DFT results

Compound, Space group, System, Method, Remark, Result
Cd2Hg2ZnSe3S2, "Cm, monoclinic", "(100) biaxial strain, ε = +1%", evGW0@r2SCAN, -, calculated band gap 0.9 eV
Pb6STe5, "C2/m, monoclinic", -, PBEsol, doubtful, hole mass (harmonic mean over directions) 0.103 m_e
MgErCu2, "Fm-3m, cubic", -, PET-OMat-S (machine-learned potential), not the ground state, lowest optical phonon at the zone centre (negative if imaginary) 79.08 cm⁻¹
Ta4Mo3Ir, "Pmmm, orthorhombic", "under biaxial strain of +2.4% in the (001) plane, other dimensions fixed", PET-MAD-S 1.6 (machine-learned potential), -, "energy relative to the unstrained cell 25.64 meV/atom; mean in-plane stress, positive in tension 9.876 GPa"